First-principles data

Q: What does r2SCAN + harmonic transition-state theory give for a Si dangling bond (backed by two O and one Si) near the interface of SiO2 on Si(001) (model 2) (0.9 Å into the amorphous SiO2 from interface 1, total charge 0, reaction: Si-H + H2O → Si-OH + H2) (remark: one path at one site in one model; the products have a lower arrangement; only H's modes are counted; no tunnelling; not checked against measurements)?
A: The kinetic isotope effect on the reverse rate, hydrogen over deuterium (at 125 °C) is 2.4 and the kinetic isotope effect on the reverse rate, hydrogen over deuterium (at 400 °C) is 2.1.

Q: What does r2SCAN + harmonic transition-state theory give for a near-interface N-Si2 dangling bond in the Si2N2O/Si(001) system (0.9 Å into the amorphous Si2N2O from interface 1, total charge +1, reaction: among the atoms of N-H + H on an anion, a step that breaks Si-H, Si-Si, Si-H and N-H and forms Si-Si, Si-N and H-H) (remark: one path at one site in one model; a more direct path may be much lower; an end point may not be fully relaxed; more than one step, with one saddle converged; only H's modes are counted; no tunnelling; not checked against measurements)?
A: The kinetic isotope effect on the reverse rate, hydrogen over deuterium (at 125 °C) is 2.8 and the kinetic isotope effect on the reverse rate, hydrogen over deuterium (at 400 °C) is 2.2.

Q: What does r2SCAN + harmonic transition-state theory give for O-vacancy defect near the interface of an amorphous HfO2 film on amorphous InGaZnO4 (0.5 Å into the amorphous InGaZnO4 from interface 2, total charge +1, reaction: H in the O vacancy → the vacancy + H on a nearby anion) (remark: one path at one site in one model; the products have a lower arrangement; only H's modes are counted; no tunnelling; not checked against measurements)?
A: The kinetic isotope effect on the reverse rate, hydrogen over deuterium (at 125 °C) is 4.0 and the kinetic isotope effect on the reverse rate, hydrogen over deuterium (at 400 °C) is 2.4.

Task: estimate the r2SCAN + harmonic transition-state theory result for regular Zn–O bond near the interface between amorphous InGaZn4O7 and amorphous HfO2 on top of it (0.2 Å into the amorphous HfO2 from interface 1, total charge 0, reaction: among the atoms of Zn-O + H2O, a step that breaks O-Hf and O-H and forms Ga-O, Zn-O, Zn-O, O-Hf and O-H) (remark: one path at one site in one model; a more direct path may be much lower; the products have a lower arrangement; only H's modes are counted; no tunnelling; not checked against measurements).
Answer: kinetic isotope effect on the reverse rate, hydrogen over deuterium (at 125 °C) 3.5 and kinetic isotope effect on the reverse rate, hydrogen over deuterium (at 400 °C) 2.2

Task: estimate the r2SCAN + harmonic transition-state theory result for a Si dangling bond (backed by three Si) near the interface of HfO2/SiO2 on Si(001) (0.4 Å into the Si from interface 1, the upper (001) face of Si against SiO2, total charge 0, reaction: Si-H → bare Si + H in a nearby bond) (remark: one path at one site in one model; the products have a lower arrangement; only H's modes are counted; no tunnelling; the same calculation in HSE06 missed its lab check).
Answer: kinetic isotope effect on the reverse rate, hydrogen over deuterium (at 125 °C) 1.9 and kinetic isotope effect on the reverse rate, hydrogen over deuterium (at 400 °C) 1.6

Task: estimate the r2SCAN + harmonic transition-state theory result for O-vacancy defect near the interface of an amorphous HfO2 film on amorphous In2O3 (0.3 Å into the amorphous In2O3 from interface 2, total charge +1, reaction: H in the O vacancy → the vacancy + H on a nearby anion) (remark: one path at one site in one model; the products have a lower arrangement; only H's modes are counted; no tunnelling; not checked against measurements).
Answer: kinetic isotope effect on the reverse rate, hydrogen over deuterium (at 125 °C) 5.1 and kinetic isotope effect on the reverse rate, hydrogen over deuterium (at 400 °C) 2.6

Task: estimate the r2SCAN + harmonic transition-state theory result for missing O atom near the interface of a GeO2 film on Ge(001) (0.6 Å into the amorphous GeO2 from interface 1, total charge 0, reaction: Ge-Ge + H2O → Ge-OH + H-Ge) (remark: one path at one site in one model; an end point may not be fully relaxed; may include a change elsewhere in the stack; only H's modes are counted, with one too many at the saddle; no tunnelling; not checked against measurements).
Answer: kinetic isotope effect on the reverse rate, hydrogen over deuterium (at 125 °C) 0.5 and kinetic isotope effect on the reverse rate, hydrogen over deuterium (at 400 °C) 0.7

Q: What does r2SCAN + harmonic transition-state theory give for a Si_3≡Si• centre near the interface of SiO2 on Si0.75Ge0.25(001) strained to Si (0.8 Å into the Si0.75Ge0.25 from interface 2, total charge +1, reaction: Si-H → bare Si + H in a nearby bond) (remark: one path at one site in one model; the products have a lower arrangement; only H's modes are counted; no tunnelling; the same calculation in HSE06 missed its lab check)?
A: The kinetic isotope effect on the reverse rate, hydrogen over deuterium (at 125 °C) is 1.8 and the kinetic isotope effect on the reverse rate, hydrogen over deuterium (at 400 °C) is 1.6.

Task: estimate the r2SCAN + harmonic transition-state theory result for a silicon dangling bond back-bonded to three carbon atoms near the interface of SiO2 with the (11-20) face of 4H-SiC (0.8 Å into the 4H-SiC from interface 2, total charge +1, reaction: Si-H → bare Si + H in a nearby bond) (remark: one path at one site in one model; only H's modes are counted, with one too many at the saddle; no tunnelling; the same calculation in HSE06 missed its lab check).
Answer: kinetic isotope effect on the reverse rate, hydrogen over deuterium (at 125 °C) 0.9 and kinetic isotope effect on the reverse rate, hydrogen over deuterium (at 400 °C) 0.9

Q: What does r2SCAN + harmonic transition-state theory give for an As DB with one Al, one Ga and one In back bond near the Al2O3/As-terminated In0.5Ga0.5As(001) interface (1.0 Å into the In0.5Ga0.5As from interface 2, the lower As-terminated (001) face of In0.5Ga0.5As against Al2O3, total charge +1, reaction: As-H → bare As + H in a nearby bond) (remark: one path at one site in one model; the bonds that change differ from those named; an end point may not be fully relaxed; more than one step, with one saddle converged; the products have a lower arrangement; only H's modes are counted; no tunnelling; not checked against measurements)?
A: The kinetic isotope effect on the reverse rate, hydrogen over deuterium (at 125 °C) is 2.3 and the kinetic isotope effect on the reverse rate, hydrogen over deuterium (at 400 °C) is 1.8.

Task: estimate the r2SCAN + harmonic transition-state theory result for Si dangling bond back-bonded to two N and one O near the Si4O5N2/Si(001) interface (4.1 Å into the amorphous Si4O5N2 from interface 1, total charge 0, reaction: Si-H + HF → Si-F + H2) (remark: one path at one site in one model; an end point may not be fully relaxed; more than one step, with one saddle converged; the products have a lower arrangement; only H's modes are counted; no tunnelling; not checked against measurements).
Answer: kinetic isotope effect on the reverse rate, hydrogen over deuterium (at 125 °C) 1.4 and kinetic isotope effect on the reverse rate, hydrogen over deuterium (at 400 °C) 1.7

Q: What does r2SCAN + harmonic transition-state theory give for a regular Si-Si bond near the SiO2/strained-Si0.5Ge0.5(001) interface (lattice-matched in plane to Si) (1.6 Å into the Si0.5Ge0.5 from interface 1, total charge +1, reaction: Si-H-Si → Si-Si + H on a nearby anion) (remark: one path at one site in one model; the products have a lower arrangement; only H's modes are counted; no tunnelling; not checked against measurements)?
A: The kinetic isotope effect on the reverse rate, hydrogen over deuterium (at 125 °C) is 5.0 and the kinetic isotope effect on the reverse rate, hydrogen over deuterium (at 400 °C) is 2.7.

Q: What does r2SCAN + harmonic transition-state theory give for a regular O atom near the interface of amorphous SiO2 on amorphous InGaZnO4 (model 2) (2.1 Å into the amorphous InGaZnO4 from interface 2, total charge +1, reaction: O-H → H on another O, sought towards the channel's middle) (remark: one path at one site in one model; an end point may not be fully relaxed; only H's modes are counted; no tunnelling; not checked against measurements)?
A: The kinetic isotope effect on the reverse rate, hydrogen over deuterium (at 125 °C) is 2.6 and the kinetic isotope effect on the reverse rate, hydrogen over deuterium (at 400 °C) is 1.8.

Task: estimate the r2SCAN + harmonic transition-state theory result for an N dangling bond (backed by two Si) near the interface of Si3N4 on Si(001) (0.1 Å into the Si from interface 2, total charge +1, reaction: N-H → bare N + H in a nearby bond) (remark: one path at one site in one model; the products have a lower arrangement; a carrier stays in the bands, so the reacting atoms have another charge; only H's modes are counted; no tunnelling; not checked against measurements).
Answer: kinetic isotope effect on the reverse rate, hydrogen over deuterium (at 125 °C) 1.5 and kinetic isotope effect on the reverse rate, hydrogen over deuterium (at 400 °C) 1.4

Q: What does r2SCAN + harmonic transition-state theory give for a regular Si-Ge bond near the interface of SiO2 on Ge(001) (0.2 Å into the amorphous SiO2 from interface 2, total charge 0, reaction: Si-Ge + H2 → Si-H + H-Ge) (remark: one path at one site in one model; only H's modes are counted; no tunnelling; not checked against measurements)?
A: The kinetic isotope effect on the reverse rate, hydrogen over deuterium (at 125 °C) is 2.5 and the kinetic isotope effect on the reverse rate, hydrogen over deuterium (at 400 °C) is 1.9.

Q: What does r2SCAN + harmonic transition-state theory give for an O vacancy near the interface between amorphous Al2O3 and bixbyite In2O3(001), Al2O3 on top (4.7 Å into the bixbyite In2O3 from interface 1, total charge 0, reaction: the O vacancy + H2 → 2 H on its cations) (remark: one path at one site in one model; an end point may not be fully relaxed; only H's modes are counted; no tunnelling; not checked against measurements)?
A: The kinetic isotope effect on the reverse rate, hydrogen over deuterium (at 125 °C) is 2.1 and the kinetic isotope effect on the reverse rate, hydrogen over deuterium (at 400 °C) is 1.7.

Task: estimate the r2SCAN + harmonic transition-state theory result for O-vacancy defect near the interface of an amorphous HfO2 film on amorphous In3GaZn2O8 (5.1 Å into the amorphous HfO2 from interface 1, total charge +2, reaction: H in the O vacancy + H on a nearby anion → the vacancy + H2) (remark: one path at one site in one model; only H's modes are counted; no tunnelling; not checked against measurements).
Answer: kinetic isotope effect on the reverse rate, hydrogen over deuterium (at 125 °C) 2.8 and kinetic isotope effect on the reverse rate, hydrogen over deuterium (at 400 °C) 2.2

Q: What does r2SCAN + harmonic transition-state theory give for O-vacancy defect near the interface of an amorphous Al2O3 film on amorphous InGaZnO4 (1.4 Å into the amorphous Al2O3 from interface 2, total charge +2, reaction: H in the O vacancy + H on a nearby anion → the vacancy + H2) (remark: one path at one site in one model; the end differs between HSE06 and r2SCAN; only H's modes are counted, with one too many at the saddle; no tunnelling; not checked against measurements)?
A: The kinetic isotope effect on the reverse rate, hydrogen over deuterium (at 125 °C) is 0.9 and the kinetic isotope effect on the reverse rate, hydrogen over deuterium (at 400 °C) is 1.0.